DFT results

| Formula | System | Functional | Remark | Rh 3d5/2 binding energy (referenced to the Fermi level, calibrated to one measured line) [eV] | Rhodium 3d5/2 core-electron binding energy shift (ΔCEBE) from the same level in the substrate [eV] |
|---|---|---|---|---|---|
| uncovered (111) face of rhodium | surface Rh atom (bonded to 9 Rh, and to S of the adsorbate; 0.1 Å above the adsorbate-free surface's top heavy atom) beside reacted thiophene (rearranged), coverage 1.01 per nm² | PBEsol ΔSCF on r2SCAN+rVV10 geometries | its lab check passed, but had no case like this; other products may be lower | 307.10 | -0.12 |